{"formula": "PtPd15", "sg": "P-6m2", "xc": "HSE06", "calculated energy band gap [eV]": 0.00}
{"formula": "Pb5MgSe3S3", "sg": "P4/mmm", "xc": "MN15", "remark": "doubtful", "calculated energy band gap [eV]": 1.98}
{"formula": "monoclinic C12H6Te6", "sg": "No. 15", "xc": "B3LYP", "calculated energy band gap [eV]": 1.71}
{"formula": "IrTe6Br3", "sg": "R-3c", "case": "+1.5% uniaxial strain along [0001]", "xc": "HSE06@PBE", "calculated energy band gap [eV]": 1.47}
{"formula": "tetragonal Fe6GaTl", "sg": "No. 123", "case": "biaxially strained by -0.75% in the (001) plane", "xc": "r2SCAN", "calculated energy band gap [eV]": 0.00}
{"formula": "monoclinic Li3AgH4Se4", "sg": "No. 3", "xc": "HLE17", "calculated energy band gap [eV]": 3.39}
{"formula": "LaNiNb2O7F", "sg": "P4/mmm", "xc": "HSE06", "calculated energy band gap [eV]": 3.04}
{"formula": "hexagonal xenon", "sg": "No. 194", "xc": "HSE06+D3", "calculated energy band gap [eV]": 7.38, "experiment": "Xe (solid): band gap 9.3 eV (at normal density)"}
{"formula": "Zr2Sn2S7Se", "sg": "Cm", "xc": "HSE06", "calculated energy band gap [eV]": 1.05}
{"formula": "Ba2Au3Pb4As", "sg": "P-4m2", "xc": "PBEsol", "calculated energy band gap [eV]": 0.00}
{"formula": "triclinic Y4Bi2Se9", "sg": "No. 2", "case": "with the lattice vectors of Bi2Sb4Se9", "xc": "rev-vdW-DF2", "calculated energy band gap [eV]": 1.34}
{"formula": "tetragonal Fe4Ni5", "sg": "No. 87", "case": "at 5 gigapascals", "xc": "PBEsol+DMFT", "calculated energy band gap [eV]": 0.00}